First-principles data

* tetragonal CaCu2P in I-4m2, tetragonal: PBEsol theoretical bandgap 0.00 eV
* orthorhombic Zr3MoCN3 in Amm2, orthorhombic: PBEsol theoretical bandgap 0.00 eV